First-principles data

Calculations on AlCu (P4/mmm) with PBE (remark: doubtful: it includes the strain energy of another functional's geometry) yield a formation enthalpy of -0.14 eV atom⁻¹. In the lab, AlCu (C2/m) shows a formation enthalpy of -9.8 kcal/mol (298 K).

Calculations on hcp zinc (P6_3/mmc) with PBEsol yield a cell parameter a of 2.607 angstrom, a ρ_calc of 7.712 g/cm3, a mean nearest-neighbor separation of 2.607 angstrom and an avg. distance from Zn to its 12 NNs of 2.716 angstrom. In the lab, it shows a = 2.665, c = 4.947 Å (293 K) and a density of 7130 kg/m³ (293 K).

Calculations on rock-salt HfN (Fm-3m) with LDA yield a DOS near E_F (about ±0.4 eV) of 0.299 states/eV per atom.

With PBEsol+D3, we obtain for a 2D sheet of SnSSe (C2/m) (2 layers thick) a valence band maximum below the vacuum level of 6.28 eV.

With LDA+SOC, we obtain for a rock salt sodium bromide(001) slab (12.1-Å-thick slab) a valence band maximum below the vacuum level of 6.45 eV.

Calculations on a substitutional S impurity at the Br site (S_Br) (1-fold site) in titanium tetrabromide (C2/c) (12.5% S doping) with PBE+D3(BJ) yield a total spin moment m_s of the cell of 1 μB and a largest local spin magnetic moment μ_spin of 0.279 μB.

With PBEsol, we obtain for Ru2CoPtAl4 (P4/mmm) an atomic volume of 13.0 Å3/atom.

With MEAM (force field), we obtain for a L11 CoPt(11-20) slab (5.4-Å-thick slab) a γ_surf of 2.31 J/m².

Calculations on a Nb2As3P(010) slab (Cm) (6.7-Å-thick slab) with HSE06 yield a calculated band gap of 0.00 eV.

With PBE, we obtain for a 2D sheet of Zr2Se3Te (Cm) (1-layer slab) (remark: doubtful: it includes the strain energy of another functional's geometry) a formation enthalpy of -1.24 eV atom⁻¹.

Calculations on ScGa2AlO6 (Cm) with HSE06 yield a calculated largest E_g near the Fermi energy of 5.208 eV and a calculated HOMO-LUMO gap of 5.208 eV.

With r²SCAN, we obtain for a Ge7Si(001) slab (C2/m) (film thickness: 8.0 Å, termination: H) an EA of 3.22 eV.